1. F-containing O vacancy near the interface of Al<sub>2</sub>O<sub>3</sub> on an Ga-terminated GaAs(001) surface, 0.1 Å into the amorphous Al2O3 from interface 1, the upper cation-terminated (001) face of GaAs against Al2O3: TASK (remark: one site in one model; the same calculation in HSE06 missed its lab check) ε(+1/-1) − E<sub>VBM</sub>, GaAs 1.07 eV
2. an O vacancy near the interface of ZrO2/SiO2 on Si(001), 0.1 Å into the amorphous ZrO2 from interface 3, the second interface of SiO2 with ZrO2, at a site bonded to 1 Si + 2 Zr: r²SCAN (remark: one site in one model; a metastable level in HSE06; a lower structure may be missing; the same calculation in HSE06 missed its lab check) thermodynamic charge-state transition energy (+2/+1) from the top of the silicon valence band 0.75 eV
3. reactant adduct in the vapor-phase ligand-exchange step RuH<sub>2</sub>Cl<sub>2</sub> + AlH<sub>3</sub> → RuH<sub>3</sub>Cl + AlH<sub>2</sub>Cl, spin triplet: r2SCAN-D4//ωB97X-D3(BJ) (remark: not checked against measurements) 298 K enthalpy referenced to the isolated reactants -101.0 kJ mol⁻¹
4. surface-hydroxylated anatase TiO<sub>2</sub>(001) (4.7 OH_t/nm²), C atom (in C4H9O; bonded to O and 3 C) of the adsorbed product of the step OH* + tBuOH → OtBu* + H2O, adsorption density 0.78 nm⁻²: r2SCAN ΔSCF on r2SCAN+rVV10 geometries (remark: not checked against measurements; the real surface's full reconstruction is left out; the product may have lower forms) core-level C 1s binding-energy shift (relative to C bonded to O and 3 C in gaseous tBuOH) -0.40 eV, initial-state part of the C 1s shift (relative to C bonded to O and 3 C in gaseous tBuOH) 1.00 eV, final-state (screening) part of the C 1s shift (relative to C bonded to O and 3 C in gaseous tBuOH) -1.40 eV
5. 2H-molybdenum(IV) selenide, iodine substituting for selenium (I<sub>Se</sub>): HSE (remark: not converged with the cell's size; this method missed its lab check) trap level E<sub>t</sub> − E<sub>v</sub> (+/0) 0.94 eV, trap depth E<sub>c</sub> − E<sub>t</sub> (+/0) 0.47 eV
6. amorphous InGaZnO<sub>4</sub> with 6.9 OH/nm², band of the O-H stretch of hydrogen-bonded OH bonded to Si (one mode per cell) at the reacting site after the step O-SiH2(NEt2)* + H2O → O-SiH2(OH)* + HNEt2 (earlier: SiH2(NEt2)2 binds at O-H and loses NEt2 as HNEt2), simulation cell of 1.2 nm²: r2SCAN+rVV10 (remark: not checked against measurements; one small patch, and a learned potential made the glass; the product may have lower forms) I<sub>IR</sub> per cell (E ⊥ surface) 17 km/mol
7. elemental silicon, sulfur–nickel defect pair (S<sub>Si</sub>–Ni<sub>i</sub>), charge +2, atom: S with 1 Ni at 2.16 Å and 3 Si at 2.31 to 2.55 Å, part of the defect: r2SCAN ΔSCF (remark: such values missed their lab check, which had only other elements; one k-point can split like atoms by about 0.3 eV) initial-state contribution to the S 2p core-level shift relative to substitutional S on the Si site in charge state 0 0.88 eV
8. InN:Se (P6₃mc) with [Se] = 8.9×10²⁰ cm⁻³ (2.78% of N sites), non-SOC calculation, ordered array of neutral impurities, host at its undoped r2SCAN lattice constants: r²SCAN (remark: not checked against measurements) E<sub>V</sub>(doped) − E<sub>V</sub>(undoped) with the host cores aligned -0.032 eV, valence-band-edge spectral weight after doping 97 %, Se-projected weight of the valence-band edge 1.4 %
9. N on Si's site near the interface of SiO2 on Si(001) (model 2), d<sub>int</sub> = 0.8 Å (in a-SiO<sub>2</sub>, from interface #1): TASK (remark: one site in one model; shallow levels aren't counted; includes a wider rearrangement of the stack; its rebonding leaves an atom further out short of a bond; its depth differs with its charge) energetically favored charge state with E<sub>F</sub> at the VBM of silicon 1 e, q at E<sub>F</sub> = E<sub>CBM</sub> of Si -1 e
10. SiHCl<sub>3</sub>* → SiCl<sub>3</sub>* + H* on F-precovered, Si-terminated tetragonal WSi<sub>2</sub>(112) (14.5 F/nm²), A = 1.24 nm²: harmonic transition-state theory on r2SCAN+rVV10//rev-vdW-DF2 (remark: the same calculation in rev-vdW-DF2 missed its lab check on clean surfaces' barriers; the surface itself rearranges; the layer rearranges into a lower form than its reference; the layer has a lower arrangement that the search missed; counts from the reactant's rearranged layer; may include a further rebuilding of the surface; the barrier may be too low, as DFT didn't follow the whole path; may be too fast, as any rise to the separated fragments isn't counted) base-10 logarithm of the forward reaction rate constant in s⁻¹ at 200 °C -4.2, base-10 logarithm of the forward reaction rate constant in s⁻¹ at 300 °C -1.2, base-10 logarithm of the forward reaction rate constant in s⁻¹ at 400 °C 0.9
11. reaction ZrCpCl3(g) + 2 SiH3N(CH3)2(g) → ZrSi2(s) + CpH(g) + 2 CH3NCH2(g) + 2 H2(g) + 3 HCl(g): r2SCAN+rVV10//rev-vdW-DF2 (remark: this method missed its lab check, putting depositions too far uphill) electronic energy of reaction 6.85 eV, free energy change of the reaction at 200 °C, 1 bar of each gas 3.44 eV, free energy change of the reaction at 300 °C, 1 bar of each gas 2.82 eV, free energy change of the reaction at 400 °C, 1 bar of each gas 2.20 eV
12. Ru(Me-amd)2(CO)2 adsorbed on Al/Ru-terminated RuAl(110), Me-amd: N,N'-dimethylacetamidinate: r2SCAN+rVV10//rev-vdW-DF2 (remark: the same calculation in rev-vdW-DF2 missed its lab check; some starts fell apart, so it may be short-lived; the slab's lower magnetic state isn't used) adsorption energy ΔE<sub>ads</sub> (exothermic negative) -4.88 eV, formation energy w.r.t. Ru(s) + CH<sub>4</sub>(g) + NH<sub>3</sub>(g) + H<sub>2</sub>O(g) + H<sub>2</sub>(g) 10.04 eV
13. transition state of the gas-phase oxidative addition Rh(Me-amd)(CO)2 + SiH2Cl2 → RhH(Me-amd)(SiHCl2)(CO)2, singlet path; Me-amd: N,N'-dimethylacetamidinate: ωB97X-D3(BJ) r_Si–H (breaking bond) 1.61 angstrom, bond order (Mayer) of the Si–H bond undergoing cleavage 0.63, forming Rh–Si bond length 2.57 angstrom, forming-bond Rh-Si Mayer BO 0.39, forming Rh–H bond length 1.73 angstrom, forming-bond Rh-H Mayer BO 0.35
14. non-crystalline Ga<sub>2</sub>O<sub>3</sub>, O atom (neighbours Ga at 1.85 Å (which has 4 O), Ga at 1.87 Å (4 O), Ga at 1.95 Å (5 O); 3.12 Å from the defect) at an O vacancy (charge 0; the missing O was bonded to 3 Ga; nearest metals Ga at 1.6 Å, Ga at 1.7 Å, Ga at 1.8 Å, Ga at 3.2 Å and Ga at 3.4 Å): LAK with a full core hole on r2SCAN geometries (remark: such values missed their lab check; a learned potential made the glass) shift in the O K-edge absorption threshold with respect to the same atom without the defect -0.05 eV, E<sub>centroid</sub>(with defect) − E<sub>centroid</sub>(without defect) for the same atom's O K-edge absorption -0.06 eV
15. gaseous C(OH)2, name: dihydroxocarbon: binary-encounter-Bethe (BEB) theory on G0W0 levels//ωB97X-D3(BJ) (remark: not checked against measurements) total EI cross section (70 eV) 5.62 Å², total EI cross section (100 eV) 5.73 Å², total EI cross section (200 eV) 4.88 Å², total EI cross section (500 eV) 3.03 Å², total EI cross section (1000 eV) 1.88 Å²
16. polar Pca2₁ HfO<sub>2</sub> with cation-site fractions of 9.38% Ga and 9.38% V, cell and ions relaxed to zero stress, single Hf<sub>26</sub>Ga<sub>3</sub>V<sub>3</sub>O<sub>64</sub> SQS cell: r2SCAN+rVV10 effective coordination number of oxygen 3.0, average bond length of O 2.053 angstrom
17. N out-diffusion at the Si/Ti-terminated Ti<sub>5</sub>Si<sub>3</sub>(0001) surface, 2 N adatoms per cell (4.2 per nm²), the least tightly bound one going from its lowest-energy absorbed state 2.15–4.3 Å deep to the lowest-energy one up to 2.15 Å deep, the rest staying on the surface: RPBE on rescaled rev-vdW-DF2 geometries (remark: not checked against measurements) overall activation barrier E<sub>a</sub> (not ZPE-corrected) 3.10 eV
18. hydrogen-passivated Si<sub>0.5</sub>Ge<sub>0.5</sub>(100)-2×1 surface (one H on each dimer atom), surface Si atom (bonded to 3 Ge, and to Zr of the adsorbate; 0.2 Å above the adsorbate-free surface's top heavy atom) beside the adsorbed product of the step Si-H* + ZrCp(NMe2)3 → Si-Zr(C5H5)(NMe2)2* + HNMe2, adsorption density 0.82 nm⁻²: r2SCAN ΔSCF on r2SCAN+rVV10 geometries (remark: its lab check passed, but had no case like this; one random arrangement of the alloy; the product may have lower forms) Si 2p3/2 core-level binding energy (CLBE, from the surface's pre-adsorption vacuum level, aligned to one measured peak) 103.58 eV, E<sub>B</sub>(Si 2p3/2) − E<sub>B</sub>(substrate Si 2p3/2) -0.37 eV, Si 2p3/2 CLS in the initial-state approximation, relative to the substrate peak -0.35 eV, final-state component of the Si 2p3/2 CLS (referenced to the substrate line) -0.02 eV
19. regular-density glassy SiO<sub>2</sub> (structure created by bond switching), one Cl2 molecule, most favorable site in one cell, center to nearest glass atom 2.88 Å before insertion, shortest contact after insertion 3.10 Å for Cl–O: rev-vdW-DF2 on r2SCAN+rVV10 geometries (remark: not checked against measurements; the glass is a bond-switching model) dissolution energy (referenced to the free gas, negative if favorable) -0.40 eV
20. an adlayer of cod on Al/Cu-terminated η2-CuAl(001) (axes b < c < a), 1.23 nm² cell, cod: 1,5-cyclooctadiene: rev-vdW-DF2 (remark: not checked against measurements; the surface itself rearranges) average E<sub>ads</sub> at 3.2 adsorbates/nm², negative for exothermic adsorption -1.02 eV
21. 3C-SiC (F-43m), Pt on Si's site, 3C polytype, charge 0, spin 1, about Cs symmetry, nucleus: C with 3 Si at 1.84 to 1.88 Å and 1 Pt at 2.05 Å, 2.05 Å from the atom with the most spin: PBEsol on HSE06 geometries (remark: the ground state is unsure) ¹³C isotropic hyperfine parameter a<sub>iso</sub> 4.20 MHz, anisotropic ¹³C HFC A<sub>aniso</sub> (A∥ = A<sub>iso</sub> + 2A_aniso) 6.54 MHz, atomic spin population (Voronoi partitioning) 0.170 electrons
22. C vacancy with added 2 H near the interface of SiO2 on the polar faces of 4H-SiC, 3.8 Å deep in 4H-SiC, interface 1, Si-face (0001) 4H-SiC/SiO<sub>2</sub>: TASK (remark: one site in one model; a metastable level in HSE06; the same calculation in HSE06 missed its lab check) ε(0/-1) − E<sub>VBM</sub>, 4H-SiC 2.81 eV, ε(-1/-2) − E<sub>VBM</sub>, 4H-SiC 2.61 eV
23. ferroelectric o-phase (Pca21) Hf<sub>0.5</sub>Zr<sub>0.5</sub>O<sub>2</sub> (001) layer between two grounded Ti-terminated TiN (111) contacts, 8 cation planes thick, ordered alloy, rock-salt TiN strained to fit the film, abrupt single-domain model, polarization counted from cubic fluorite, with Hf in place of all the outermost cations at its top interface: r2SCAN+rVV10 (remark: not checked against measurements; such voltages were far off in lab checks, mostly with the wrong sign) built-in potential difference at zero D field (electron SBH, top minus bottom) 0.27 V
24. c-boron nitride, lithium substituting for boron (Li<sub>B</sub>): HSE (remark: the host's gap may be too narrow) trap level E<sub>t</sub> − E<sub>v</sub> (+/0) 0.46 eV, trap depth E<sub>c</sub> − E<sub>t</sub> (+/0) 5.33 eV, trap level E<sub>t</sub> − E<sub>v</sub> (0/-) 1.00 eV, trap depth E<sub>c</sub> − E<sub>t</sub> (0/-) 4.79 eV, trap level E<sub>t</sub> − E<sub>v</sub> (-/2-) 1.71 eV, trap depth E<sub>c</sub> − E<sub>t</sub> (-/2-) 4.08 eV